Relaxed structures from a DFT study of these cases:
- a regular Ge-Ge bond with added 2 F near the interface of GeO2 on Ge(001)
- a regular Ge-Ge bond near the interface of GeO2 on Ge(001)

They can include metastable forms and reference structures, such as a clean host or a free molecule. Learned potentials proposed many of the starting structures, and made any amorphous part.

A periodic cell (F2Ge124H6O63), relaxed in r2SCAN:
195
Lattice="11.3532 0 0 0 11.3532 0 0.4811 -0.3806 28.5721" pbc="T T T"
O 4.995 4.83 0.123
H 4.336 9.289 0.064
O 5.783 0.559 0.595
O 3.15 2.826 0.837
O 8.571 8.234 0.796
H 11.136 5.429 1.026
Ge 7.202 1.367 1.319
Ge 2.023 7.435 1.286
Ge 9.755 9.477 1.323
Ge 1.959 1.651 1.462
Ge 4.27 4.027 1.526
Ge 10.171 4.359 1.532
Ge 3.852 9.171 1.491
Ge 7.442 7.116 1.659
Ge 0.188 8.395 2.662
Ge 3.046 11.178 2.716
Ge 8.595 11.191 2.66
Ge 0.167 2.755 2.766
Ge 5.907 2.786 2.839
Ge 2.933 5.636 2.755
Ge 5.725 8.358 2.86
Ge 8.731 5.596 3.026
Ge 10.061 1.266 4.097
Ge 4.482 1.254 4.168
Ge 1.54 4.201 4.202
Ge 1.516 9.879 4.156
Ge 7.175 9.86 4.178
Ge 7.252 4.17 4.321
Ge 4.388 6.911 4.282
Ge 10.205 7.043 4.269
Ge 3.011 2.725 5.538
Ge 8.699 2.691 5.609
Ge 2.953 8.424 5.588
Ge 8.665 8.454 5.572
Ge 0.108 11.26 5.593
Ge 5.805 5.547 5.716
Ge 0.189 5.585 5.694
Ge 5.845 11.254 5.67
Ge 1.564 1.335 6.98
Ge 10.093 4.136 7.042
Ge 7.26 7.025 7.023
Ge 4.391 9.822 7.029
Ge 10.059 9.849 7.034
Ge 7.277 1.31 7.066
Ge 4.386 4.102 7.067
Ge 1.596 7.007 7.08
Ge 2.972 -0.088 8.413
Ge 8.659 5.577 8.423
Ge 11.485 8.423 8.443
Ge 8.677 -0.104 8.489
Ge 0.174 2.734 8.453
Ge 5.833 2.713 8.466
Ge 3 5.562 8.483
Ge 5.828 8.417 8.455
Ge 7.246 4.168 9.849
Ge 1.569 9.841 9.837
Ge 4.389 1.306 9.865
Ge 10.119 1.31 9.885
Ge 1.573 4.146 9.904
Ge 4.428 6.984 9.888
Ge 10.066 6.992 9.853
Ge 7.237 9.837 9.893
Ge 8.687 2.765 11.243
Ge 0.195 -0.116 11.296
Ge 5.791 -0.105 11.288
Ge 3.004 2.72 11.322
Ge 5.827 5.543 11.3
Ge 11.492 5.597 11.271
Ge 2.989 8.437 11.258
Ge 8.65 8.393 11.296
Ge 7.211 1.384 12.622
Ge 10.099 4.165 12.682
Ge 1.569 7.024 12.672
Ge 7.216 6.97 12.718
Ge 4.369 9.844 12.729
Ge 10.121 9.799 12.683
Ge 1.616 1.266 12.751
Ge 4.411 4.153 12.759
Ge 8.64 -0.075 13.928
Ge 11.551 2.748 14.062
Ge 8.65 5.549 14.104
Ge 2.956 5.618 14.108
Ge 5.727 8.359 14.113
Ge 5.844 2.725 14.176
Ge 11.539 8.396 14.164
Ge 3.028 -0.121 14.265
Ge 10.025 1.319 15.33
Ge 7.208 9.873 15.293
Ge 1.639 4.127 15.514
Ge 10.164 6.85 15.511
Ge 7.234 4.196 15.589
Ge 4.267 7.027 15.646
Ge 4.508 1.285 15.687
Ge 1.603 9.748 15.695
F 1.538 1.36 16.512
Ge 8.802 8.571 16.527
Ge 11.581 0.127 16.704
Ge 8.905 2.892 16.786
Ge 5.986 -0.225 16.939
Ge 11.344 5.227 16.914
Ge 5.632 5.488 16.944
F 10.165 9.704 16.936
Ge 3.321 3.043 16.971
O 10.089 4.063 17.343
Ge 2.935 8.391 17.304
O 4.516 4.254 17.55
H 6.933 0.577 17.828
O 8.174 8.597 18.168
O 8.435 2.144 18.331
H 0.519 5.649 18.262
O 6.324 6.428 18.29
O 11.098 0.49 18.361
Ge 4.659 9.732 18.439
O 2.594 2.569 18.508
O 2.043 7.403 18.563
O 3.926 -0.24 19.281
O 10.605 7.528 19.33
O 6.811 3.942 19.617
Ge 9.148 8.472 19.625
O 1.086 9.732 19.57
O 5.441 8.755 19.707
Ge 8.294 3.007 19.838
Ge 6.371 7.277 19.831
Ge 0.901 8.006 19.763
Ge 11.145 10.887 19.807
Ge 2.696 3.065 20.163
O 9.726 3.942 20.156
O 9.65 10.044 20.216
O 3.925 4.281 20.38
O 1.213 3.856 20.604
O 7.951 7.624 20.561
Ge 5.598 4.45 20.795
Ge 3.99 0.27 20.941
O 11.622 0.663 21.019
O 2.953 1.647 21.147
O 5.765 6.168 21.067
O 8.087 1.894 21.167
O 5.644 0.682 21.343
Ge 10.996 3.886 21.354
O 1.167 7.617 21.447
O 3.484 10.279 21.923
Ge 6.621 1.897 22.125
O 10.835 5.419 22.136
O 5.942 3.511 22.23
O 10.703 2.706 22.598
O 5.665 8.454 22.586
Ge 11.27 1.057 22.675
Ge 11.735 6.749 22.769
O 10.079 -0.057 23.243
Ge 4.402 9.531 23.199
O 10.414 7.588 23.608
O 1.3 0.978 23.744
O 3.412 2.873 23.659
O 7.683 6.43 23.701
O 7.032 1.501 23.756
Ge 6.093 7.189 23.751
O 4.643 6.16 23.936
O 1.679 6.287 23.853
H 3.916 3.587 24.068
O 3.201 8.653 24.115
O 5.016 10.849 24.175
Ge 3.16 6.957 24.532
Ge 2.099 2.26 24.625
Ge 9.214 6.741 24.601
O 7.922 10.333 24.634
Ge 6.569 0.091 24.665
Ge 9.522 -0.294 24.892
O 0.978 3.572 24.884
O 10.026 5.268 25.104
O 6.002 8.23 25.176
O 10.462 9.772 25.582
H 9.501 0.975 25.718
Ge 11.217 4.328 25.979
O 8.712 7.631 26.037
O 2.789 1.564 26.074
O 6.428 0.677 26.309
O 3.064 6.698 26.263
Ge 7.067 8.012 26.529
O 1.687 10.219 26.475
O 10.363 3.018 26.786
O 0.454 7.745 26.923
Ge 11.524 9.462 26.903
Ge 2.644 0.172 27.099
O 0.831 5.118 27.219
O 6.367 6.607 27.29
Ge 1.728 6.632 27.424
O 6.887 9.45 27.509
O 4.185 10.784 27.478
Ge 5.927 10.938 27.566
O 8.104 4.356 27.657
Ge 9.344 3.229 28.211
Ge 6.935 5.416 28.445
O 10.81 9.93 28.436
O 1.763 0.643 28.535
O 8.594 1.655 28.521

A periodic cell (F2Ge124H6O63, charge +2), relaxed in r2SCAN:
195
Lattice="11.3532 0 0 0 11.3532 0 0.4811 -0.3806 28.5721" pbc="T T T"
O 5.046 4.805 0.093
H 4.407 9.254 0.062
O 5.81 0.537 0.594
O 3.175 2.82 0.82
O 8.594 8.229 0.77
H 11.182 5.425 1.049
Ge 7.221 1.369 1.307
Ge 2.044 7.448 1.28
Ge 9.774 9.487 1.263
Ge 1.99 1.651 1.465
Ge 4.298 4.025 1.496
Ge 10.208 4.352 1.523
Ge 3.892 9.169 1.481
Ge 7.472 7.114 1.645
Ge 0.209 8.419 2.634
Ge 8.63 11.195 2.631
Ge 2.965 5.638 2.728
Ge 3.088 11.18 2.705
Ge 0.2 2.755 2.762
Ge 5.93 2.792 2.824
Ge 5.761 8.356 2.853
Ge 8.764 5.595 3.009
Ge 10.095 1.266 4.08
Ge 1.549 9.886 4.138
Ge 4.519 1.257 4.156
Ge 1.577 4.206 4.185
Ge 10.237 7.053 4.243
Ge 7.215 9.864 4.156
Ge 7.284 4.172 4.303
Ge 4.419 6.907 4.263
Ge 3.047 2.731 5.519
Ge 8.733 2.695 5.588
Ge 2.989 8.426 5.565
Ge 8.702 8.461 5.553
Ge 0.146 11.269 5.576
Ge 5.839 5.549 5.697
Ge 0.228 5.598 5.669
Ge 5.888 11.259 5.651
Ge 1.606 1.341 6.964
Ge 7.315 1.318 7.049
Ge 4.421 4.107 7.047
Ge 10.132 4.147 7.016
Ge 7.295 7.029 7.001
Ge 4.432 9.824 7.005
Ge 10.093 9.863 7.012
Ge 1.633 7.015 7.06
Ge 3.019 -0.087 8.392
Ge 0.216 2.747 8.428
Ge 5.87 2.722 8.443
Ge 8.697 5.586 8.401
Ge 0.171 8.441 8.411
Ge 5.871 8.424 8.437
Ge 8.713 -0.093 8.473
Ge 3.042 5.573 8.461
Ge 4.44 1.306 9.843
Ge 7.281 4.176 9.825
Ge 10.1 7.024 9.817
Ge 1.613 9.843 9.814
Ge 10.162 1.325 9.859
Ge 1.616 4.162 9.881
Ge 4.473 6.991 9.87
Ge 7.279 9.842 9.882
Ge 8.73 2.779 11.214
Ge 11.534 5.646 11.223
Ge 3.031 8.443 11.243
Ge 0.23 -0.115 11.264
Ge 5.841 -0.096 11.284
Ge 3.053 2.724 11.287
Ge 5.877 5.558 11.285
Ge 8.697 8.409 11.292
Ge 7.298 1.374 12.614
Ge 10.106 4.25 12.615
Ge 1.637 1.28 12.703
Ge 4.467 4.139 12.72
Ge 1.619 7.029 12.662
Ge 7.256 6.995 12.711
Ge 4.405 9.847 12.72
Ge 10.188 9.808 12.688
Ge 11.581 2.832 13.938
Ge 8.707 -0.099 13.976
Ge 5.924 2.721 14.129
Ge 2.981 5.569 14.062
Ge 8.694 5.599 14.115
Ge 5.77 8.377 14.115
Ge 3.067 -0.068 14.241
Ge 0.24 8.411 14.19
Ge 9.999 1.544 15.241
Ge 7.247 9.868 15.35
Ge 1.645 4.097 15.48
Ge 4.603 1.27 15.627
Ge 7.298 4.181 15.565
Ge 4.32 6.947 15.567
Ge 10.241 6.864 15.556
Ge 1.843 9.642 15.691
F 11.492 0.845 16.207
Ge 8.845 8.565 16.594
F 10.25 9.912 16.763
Ge 3.378 2.99 16.857
Ge 8.958 2.987 16.893
Ge 11.426 5.229 16.939
Ge 5.652 5.422 16.886
Ge 6.024 -0.207 16.978
Ge 3.094 8.256 17.311
O 10.152 4.129 17.481
O 4.467 4.25 17.521
Ge 0.452 10.804 17.537
H 6.952 0.623 17.862
O 6.356 6.47 18.147
H 0.717 5.668 18.23
O 2.668 2.229 18.289
O 8.35 8.762 18.256
O 8.447 2.218 18.395
Ge 4.731 9.678 18.443
O 2.095 7.447 18.627
O 10.787 0.358 18.666
O 10.612 7.407 19.346
O 3.783 10.912 19.281
O 0.752 9.73 19.373
O 6.616 3.901 19.541
O 5.567 8.736 19.693
Ge 6.288 7.145 19.775
Ge 0.882 7.98 19.776
Ge 9.125 8.264 19.753
Ge 2.516 2.799 19.94
Ge 8.143 3.078 19.891
O 0.857 3.32 20.009
Ge 10.856 10.789 20.18
O 3.647 4.096 20.252
O 9.464 4.128 20.33
O 7.901 7.289 20.492
O 9.535 9.743 20.626
Ge 5.322 4.343 20.673
Ge 3.892 0.143 20.927
O 5.43 6.079 20.864
O 2.769 1.468 21.034
Ge 10.997 3.878 21.14
O 5.531 0.668 21.232
O 7.946 1.912 21.169
O 11.583 0.356 21.396
O 1.103 7.942 21.501
O 11.512 5.461 21.58
O 3.448 10.149 21.919
Ge 6.454 1.873 22.1
O 5.724 3.473 22.131
O 10.83 2.846 22.525
O 5.629 8.337 22.583
Ge 0.436 6.769 22.68
Ge 11.2 1.183 22.898
Ge 4.387 9.439 23.209
O 10.284 7.379 23.361
O 9.809 0.412 23.536
O 3.405 2.767 23.62
O 6.844 1.523 23.738
O 7.623 6.318 23.701
O 1.642 6.317 23.847
Ge 6.054 7.111 23.795
O 1.226 1.01 23.931
H 3.967 3.485 23.938
O 4.607 6.085 23.959
O 4.977 10.804 24.119
O 3.205 8.598 24.174
Ge 9.178 6.649 24.547
Ge 3.141 6.899 24.57
Ge 6.493 0.088 24.662
Ge 2.146 2.276 24.718
O 7.856 10.341 24.662
O 1.092 3.646 24.954
O 10.065 5.213 25.012
Ge 9.413 -0.274 25.105
O 5.993 8.197 25.177
O 10.522 9.777 25.445
O 8.735 7.629 25.941
Ge 11.23 4.328 25.991
O 2.876 1.584 26.142
H 9.309 0.746 26.212
O 6.348 0.681 26.301
O 3.049 6.581 26.281
O 1.691 10.262 26.433
Ge 7.101 8.009 26.505
O 10.382 2.993 26.758
O 0.501 7.76 26.825
Ge 11.54 9.468 26.822
Ge 2.669 0.163 27.123
O 0.734 5.158 27.278
O 6.423 6.601 27.272
Ge 1.708 6.63 27.438
O 6.938 9.46 27.47
O 4.187 10.728 27.508
O 8.172 4.382 27.638
Ge 5.928 10.919 27.57
Ge 9.381 3.224 28.198
O 10.772 9.915 28.338
Ge 6.977 5.408 28.432
O 8.596 1.667 28.504
O 1.777 0.61 28.56

A periodic cell (F2Ge124H6O63, charge +1, net moment 1 μB), relaxed in r2SCAN:
195
Lattice="11.3532 0 0 0 11.3532 0 0.4811 -0.3806 28.5721" pbc="T T T"
H 4.383 9.257 0.028
O 4.995 4.852 0.07
O 5.807 0.553 0.568
O 8.582 8.22 0.741
O 3.166 2.818 0.786
H 11.154 5.439 0.987
Ge 9.775 9.463 1.244
Ge 7.212 1.36 1.318
Ge 2.04 7.431 1.252
Ge 1.978 1.648 1.43
Ge 3.876 9.164 1.45
Ge 4.281 4.028 1.469
Ge 10.194 4.374 1.512
Ge 7.455 7.111 1.621
Ge 0.201 8.396 2.611
Ge 8.624 11.175 2.612
Ge 0.187 2.756 2.727
Ge 2.949 5.629 2.713
Ge 3.069 11.175 2.676
Ge 5.911 2.793 2.804
Ge 5.743 8.353 2.825
Ge 8.746 5.602 2.996
Ge 4.497 1.252 4.129
Ge 10.084 1.259 4.051
Ge 1.534 9.874 4.107
Ge 7.2 9.852 4.134
Ge 1.559 4.196 4.164
Ge 4.405 6.902 4.24
Ge 10.223 7.051 4.228
Ge 7.267 4.168 4.281
Ge 3.025 2.718 5.497
Ge 2.968 8.416 5.54
Ge 8.684 8.453 5.534
Ge 0.131 11.254 5.547
Ge 8.714 2.683 5.56
Ge 0.205 5.584 5.646
Ge 5.867 11.252 5.621
Ge 5.819 5.541 5.676
Ge 1.588 1.322 6.939
Ge 7.294 1.307 7.02
Ge 4.399 4.095 7.021
Ge 10.108 4.133 6.99
Ge 1.611 7.003 7.032
Ge 7.278 7.018 6.975
Ge 4.41 9.816 6.976
Ge 10.076 9.85 6.99
Ge 3.002 -0.098 8.373
Ge 8.688 -0.107 8.443
Ge 0.186 2.722 8.394
Ge 5.847 2.708 8.418
Ge 3.012 5.556 8.432
Ge 8.671 5.57 8.375
Ge 0.146 8.419 8.391
Ge 5.846 8.413 8.401
Ge 4.429 1.293 9.83
Ge 10.126 1.312 9.833
Ge 1.584 4.13 9.84
Ge 7.252 4.165 9.8
Ge 4.448 6.977 9.827
Ge 10.072 6.994 9.799
Ge 1.585 9.832 9.784
Ge 7.252 9.829 9.846
Ge 0.193 -0.129 11.23
Ge 8.69 2.763 11.194
Ge 11.496 5.584 11.194
Ge 3.012 8.426 11.196
Ge 5.835 -0.113 11.272
Ge 3.021 2.71 11.258
Ge 5.84 5.546 11.253
Ge 8.656 8.391 11.253
Ge 7.284 1.367 12.627
Ge 10.07 4.193 12.62
Ge 1.591 6.989 12.572
Ge 10.147 9.782 12.636
Ge 1.625 1.247 12.665
Ge 4.432 4.131 12.694
Ge 7.218 6.975 12.68
Ge 4.387 9.825 12.679
Ge 11.552 2.754 13.936
Ge 8.718 -0.107 13.973
Ge 2.955 5.59 14.023
Ge 5.859 2.708 14.126
Ge 8.643 5.574 14.09
Ge 5.739 8.363 14.092
Ge 11.582 8.371 14.062
Ge 2.99 -0.158 14.194
Ge 10.048 1.466 15.339
Ge 7.224 9.869 15.301
Ge 1.569 4.13 15.407
Ge 10.184 6.911 15.448
Ge 4.497 1.225 15.58
Ge 7.2 4.204 15.556
Ge 4.205 7.031 15.562
Ge 1.525 9.777 15.624
Ge 8.924 8.682 16.503
F 11.391 1.009 16.569
Ge 3.252 2.982 16.782
Ge 8.889 2.991 16.831
Ge 11.337 5.279 16.846
Ge 5.968 -0.214 16.918
Ge 5.514 5.451 16.859
F 10.176 9.901 16.887
Ge 2.872 8.406 17.222
O 10.09 4.146 17.389
O 4.383 4.185 17.443
H 6.871 0.64 17.807
Ge 1.3 0.346 18.131
H 0.639 5.694 18.137
O 8.213 8.486 18.095
O 6.178 6.423 18.181
O 2.379 2.336 18.289
O 8.486 2.183 18.356
Ge 4.614 9.72 18.376
O 2.003 7.456 18.523
O 11.36 0.708 19.345
O 3.799 11.054 19.253
O 10.558 7.409 19.397
O 6.757 3.965 19.534
Ge 9.07 8.328 19.608
O 5.43 8.776 19.639
Ge 6.238 7.226 19.741
Ge 0.861 7.898 19.787
O 0.921 9.648 19.787
Ge 8.236 3.049 19.855
Ge 2.527 2.923 19.988
O 3.881 3.973 20.135
O 1.112 3.891 20.23
O 9.431 9.928 20.209
O 9.582 4.082 20.259
Ge 10.99 10.707 20.408
O 7.835 7.441 20.467
Ge 5.476 4.412 20.66
Ge 3.868 0.233 20.921
O 5.452 6.138 20.879
O 2.609 1.468 20.958
O 5.454 0.869 21.227
O 7.959 1.922 21.156
Ge 11.014 3.776 21.211
O 1.227 7.285 21.379
O 10.896 2.211 21.905
O 3.497 10.202 21.888
Ge 6.484 1.978 22.103
O 11.186 10.863 22.112
O 5.852 3.612 22.162
O 11.066 5.023 22.399
O 5.697 8.379 22.548
Ge 0.463 6.54 22.783
Ge 11.283 0.975 23.059
Ge 4.446 9.473 23.163
O 10.461 7.424 23.504
O 1.542 0.976 23.711
O 6.85 1.603 23.737
O 3.486 2.924 23.68
O 7.725 6.39 23.7
Ge 6.151 7.17 23.768
O 1.761 6.216 23.91
O 4.721 6.13 23.979
H 4.043 3.606 24.076
O 3.255 8.61 24.099
O 5.07 10.825 24.071
O 10.083 1.037 24.296
Ge 6.581 0.128 24.616
Ge 9.265 6.692 24.588
Ge 3.233 6.925 24.558
O 8.018 10.484 24.553
Ge 2.207 2.272 24.668
O 0.914 3.446 24.814
O 6.094 8.276 25.141
O 10.025 5.231 25.179
Ge 9.454 -0.196 25.376
O 10.606 9.842 25.446
Ge 11.253 4.266 25.972
O 8.795 7.693 25.965
O 2.875 1.586 26.129
O 6.411 0.678 26.269
O 3.156 6.699 26.291
Ge 7.149 8.027 26.501
O 1.774 10.173 26.455
H 9.136 0.42 26.711
O 10.411 2.981 26.82
O 0.508 7.693 26.806
Ge 11.594 9.413 26.811
Ge 2.693 0.146 27.093
O 0.942 5.055 27.149
O 6.448 6.604 27.218
Ge 1.772 6.601 27.392
O 6.98 9.476 27.468
O 4.229 10.743 27.459
Ge 5.963 10.932 27.54
O 8.118 4.335 27.632
Ge 9.364 3.232 28.212
O 10.819 9.867 28.324
Ge 6.956 5.411 28.404
O 1.787 0.594 28.52
O 8.612 1.663 28.537

A periodic cell (F2Ge124H6O63, charge +2), relaxed in r2SCAN:
195
Lattice="11.3532 0 0 0 11.3532 0 0.4811 -0.3806 28.5721" pbc="T T T"
H 4.37 9.255 0.025
O 4.984 4.85 0.066
O 5.794 0.548 0.575
O 8.574 8.216 0.738
O 3.156 2.814 0.787
H 11.145 5.436 0.983
Ge 2.027 7.429 1.248
Ge 9.765 9.463 1.234
Ge 7.201 1.359 1.313
Ge 1.967 1.646 1.427
Ge 3.863 9.161 1.446
Ge 4.27 4.027 1.463
Ge 10.182 4.37 1.503
Ge 7.443 7.108 1.611
Ge 0.19 8.397 2.607
Ge 8.614 11.174 2.606
Ge 0.174 2.755 2.722
Ge 2.938 5.628 2.708
Ge 3.06 11.173 2.673
Ge 5.901 2.793 2.8
Ge 5.733 8.351 2.818
Ge 8.735 5.6 2.988
Ge 10.073 1.258 4.044
Ge 4.488 1.252 4.123
Ge 1.522 9.874 4.103
Ge 7.189 9.851 4.126
Ge 1.547 4.195 4.156
Ge 4.394 6.901 4.232
Ge 10.211 7.049 4.22
Ge 7.256 4.168 4.276
Ge 3.014 2.718 5.492
Ge 2.957 8.415 5.534
Ge 8.672 8.452 5.528
Ge 0.118 11.255 5.545
Ge 8.704 2.682 5.555
Ge 0.193 5.583 5.64
Ge 5.857 11.251 5.616
Ge 5.807 5.542 5.67
Ge 1.577 1.325 6.934
Ge 7.284 1.306 7.013
Ge 4.39 4.093 7.014
Ge 10.097 4.131 6.983
Ge 1.599 7.001 7.024
Ge 7.267 7.017 6.969
Ge 4.399 9.816 6.968
Ge 10.063 9.848 6.983
Ge 2.991 -0.098 8.367
Ge 8.677 -0.108 8.44
Ge 0.174 2.723 8.394
Ge 5.838 2.71 8.412
Ge 3 5.554 8.427
Ge 8.658 5.568 8.369
Ge 5.834 8.414 8.398
Ge 11.488 8.418 8.384
Ge 4.417 1.296 9.819
Ge 10.115 1.309 9.827
Ge 1.576 4.133 9.839
Ge 7.244 4.162 9.796
Ge 4.441 6.97 9.819
Ge 10.06 6.992 9.788
Ge 1.574 9.83 9.774
Ge 7.238 9.827 9.843
Ge 11.538 -0.134 11.227
Ge 8.681 2.76 11.191
Ge 11.479 5.59 11.194
Ge 3 8.424 11.191
Ge 8.642 8.384 11.247
Ge 5.819 -0.102 11.267
Ge 3.014 2.712 11.256
Ge 5.831 5.543 11.252
Ge 7.277 1.363 12.622
Ge 10.067 4.184 12.614
Ge 1.598 6.978 12.57
Ge 10.128 9.783 12.624
Ge 1.608 1.251 12.657
Ge 4.428 4.126 12.695
Ge 7.213 6.967 12.677
Ge 4.388 9.81 12.666
Ge 11.547 2.759 13.942
Ge 8.703 -0.106 13.968
Ge 2.952 5.581 14.037
Ge 5.859 2.708 14.13
Ge 8.627 5.548 14.084
Ge 11.53 8.338 14.062
Ge 5.746 8.369 14.093
Ge 2.997 -0.136 14.19
Ge 10.069 1.427 15.33
Ge 7.23 9.867 15.311
Ge 1.568 4.124 15.423
Ge 10.159 6.863 15.459
Ge 4.213 7.037 15.55
Ge 1.663 9.617 15.526
Ge 4.509 1.224 15.595
Ge 7.208 4.185 15.574
F 11.424 0.808 16.406
Ge 8.935 8.665 16.492
Ge 8.903 2.947 16.846
Ge 3.266 2.987 16.791
F 10.261 9.821 16.807
Ge 5.975 -0.215 16.935
Ge 11.333 5.257 16.867
Ge 5.533 5.465 16.886
Ge 2.893 8.372 17.288
O 10.107 4.1 17.395
O 4.383 4.203 17.443
H 6.871 0.638 17.832
Ge 1.496 0.392 18.144
O 8.237 8.531 18.091
H 0.616 5.683 18.163
O 6.166 6.473 18.196
O 2.424 2.308 18.324
O 8.489 2.161 18.377
Ge 4.609 9.748 18.414
O 2.005 7.403 18.532
O 11.553 0.732 19.344
O 3.745 11.074 19.275
O 10.563 7.426 19.404
O 6.775 3.98 19.532
Ge 9.099 8.387 19.604
O 5.42 8.804 19.67
Ge 6.256 7.263 19.769
Ge 0.871 7.879 19.805
O 0.988 9.624 19.755
Ge 8.247 3.053 19.866
Ge 2.548 2.953 20.027
O 3.897 4.014 20.121
O 9.508 10.002 20.133
O 1.126 3.912 20.225
O 9.602 4.082 20.249
Ge 11.092 10.724 20.372
O 7.854 7.524 20.475
Ge 5.497 4.427 20.666
O 5.495 6.153 20.898
Ge 3.877 0.253 20.96
O 2.643 1.509 21.007
O 5.477 0.873 21.203
O 7.973 1.938 21.175
Ge 11.027 3.774 21.213
O 1.23 7.271 21.393
O 10.933 2.192 21.869
O 3.504 10.206 21.893
Ge 6.492 1.981 22.112
O 11.269 10.858 22.078
O 5.85 3.611 22.161
O 11.07 5.012 22.408
O 5.692 8.38 22.55
Ge 0.46 6.532 22.802
Ge 11.313 0.965 23.041
Ge 4.445 9.471 23.177
O 10.455 7.42 23.503
O 1.56 0.979 23.717
O 6.841 1.608 23.747
O 3.49 2.942 23.699
O 7.721 6.39 23.697
Ge 6.147 7.17 23.772
O 1.759 6.212 23.925
O 4.717 6.13 23.982
H 4.053 3.611 24.108
O 3.248 8.608 24.102
O 5.065 10.836 24.064
O 10.079 1.014 24.243
O 8.01 10.484 24.55
Ge 6.577 0.128 24.624
Ge 9.258 6.691 24.592
Ge 3.232 6.923 24.568
Ge 2.211 2.279 24.681
O 0.904 3.439 24.813
O 6.089 8.282 25.139
O 10.023 5.231 25.176
Ge 9.457 -0.195 25.354
O 10.599 9.836 25.437
Ge 11.246 4.263 25.971
O 8.788 7.692 25.967
O 2.872 1.591 26.143
O 6.406 0.676 26.277
O 3.154 6.7 26.3
O 1.764 10.177 26.447
Ge 7.141 8.029 26.502
H 9.147 0.445 26.68
O 10.401 2.977 26.815
O 0.502 7.692 26.803
Ge 11.586 9.412 26.804
Ge 2.686 0.144 27.094
O 0.936 5.051 27.15
O 6.436 6.603 27.211
Ge 1.763 6.599 27.389
O 6.971 9.473 27.474
O 4.22 10.736 27.459
Ge 5.953 10.927 27.544
O 8.107 4.332 27.625
Ge 9.351 3.228 28.203
O 10.809 9.865 28.317
Ge 6.944 5.408 28.393
O 1.778 0.582 28.524
O 8.599 1.659 28.53
